the reaction H2* → 2 H* on Ir(211) was studied in RPBE//rev-vdW-DF2 (remark: not checked against measurements), where its ΔE_r (each adsorbed species calculated separately) equals -1.31 eV. Within rev-vdW-DF2//r2SCAN+rVV10, the reaction O-H* + WF6 → O-WF5* + HF on non-crystalline RuO2 skin on Ru(0001) carrying 3.8 OH groups per nm² (native oxide of ruthenium, modelled) (supercell area of 1.57 nm²) (remark: not checked against measurements; its electronic state is in doubt; one patch of a glass that a learned potential made; other bonds change too) is found to have a ΔE_r for forming the adsorbed products from the non-interacting reactants of -0.09 eV, a reaction energy to the fully separated products, referenced to the separated reactants of -0.09 eV and a by-product desorption energy of 0.00 eV. Within rev-vdW-DF2, CH3N(C)CH2CH2N(CH3)CH3* → CH3N(C)CH2CH2N(CH2)CH3* + H* on Al/Ni-terminated NiAl(110) (remark: not checked against measurements) is found to have a ΔE_r (each adsorbed species calculated separately) of 0.54 eV. Within rev-vdW-DF2//r2SCAN+rVV10, the reaction O-SiH2(NHtBu)* + H2O → O-SiH2(OH)* + tBuNH2 (co-reactant's ligand exchange; following O-H* + SiH2(NHtBu)2 → O-SiH2(NHtBu)* + tBuNH2; the grafted Si is bonded to one O of the surface) on a-SiO2 with 4.1 OH/nm² (surface supercell of 1.45 nm²) (remark: not checked against measurements; one patch of a glass that a learned potential made; the by-product is still bonded) is found to have a reaction energy excluding product desorption (separated reactants to adsorbed products) of -0.33 eV and a product desorption energy of 0.13 eV.